Calculations on boron replacing silicon (site 6 of 8) in orthorhombic Ge3Si4 [Imm2] (1 in 16) with PET-OMAD-S (machine-learned potential) yield a substitutional energy of 0.52 eV.